Formula & Space group & Method & Width of the energy range where the principal components of Re ε differ in sign [eV] & Mean interband ε″ (800–2500 nm) \\
\hline
Ti3Ni & Cmcm & r2SCAN & 0.00 & 49 \\
BaSr3Pt & I4mm & r2SCAN+rVV10 & 0.00 & 31 \\
In1 La2 Pt2 & P4/mbm, #127 & r2SCAN & 0.00 & 37 \\
Al3 Pd1 Y2 & P63/mmc, #194 & r2SCAN & 0.00 & 35 \\
Al3 Pt1 Zr3 & Cmcm, #63 & r2SCAN & 0.00 & 33 \\
Y3Rh9In3Si2 & P-62m & r2SCAN & 0.00 & 36 \\
NbAu & P4/mmm & r2SCAN & 0.00 & 34 \\
P2 Ru1 Sc6 & P-62m, #189 & r2SCAN & 0.00 & 32 \\
Cu10 In1 Sr1 & Pmmm, #47 & r2SCAN & 0.00 & 43 \\
Ga1 S2 V1 & P-6m2, #187 & r2SCAN & 0.00 & 31 \\
Ca1 Hf2 Rh3 & P4/mmm, #123 & r2SCAN & 0.00 & 33 \\
Ga2 Ge1 La8 & C2/m, #12 & r2SCAN & 0.00 & 49 \\
Pd1 Te1 & R-3m, #166 & r2SCAN+rVV10 & 0.00 & 36 \\
Ba2 Ge3 Pd4 Sb1 & P-4m2, #115 & r2SCAN & 0.00 & 34 \\
As4 Ca3 Pd2 Zn2 & P-3m1, #164 & r2SCAN & 0.41 & 5.9 \\
Mg4Rh2Cu & R-3m & r2SCAN & 0.00 & 40 \\
Ti8Ga2C3N3 & P-3m1 & r2SCAN & 0.00 & 36 \\
Zr6RuPt & I4/mmm & r2SCAN & 0.00 & 49 \\
La2Pt3P & Fmmm & r2SCAN & 0.00 & 38 \\
AgBi2 & C2/m & r2SCAN+rVV10 & 0.00 & 30 \\
Mg1 Sr1 Zn17 & R3m, #160 & r2SCAN & 0.00 & 74 \\
Ag2 Pd1 Sc3 & P4/mmm, #123 & r2SCAN & 0.00 & 14 \\
La1 Pt2 Rh3 & P6/mmm, #191 & r2SCAN & 0.00 & 56 \\
Sc4Ru3Ga & R-3m & r2SCAN & 0.00 & 45 \\